Calculated properties

MnTi<sub>2</sub>F<sub>9</sub> (space group P-3m1) | LDA | net spin moment 0.50 μB per atom
AgCu8 (space group P-31m) | EAM (force field) | average volume per atom 12.6 Å³/atom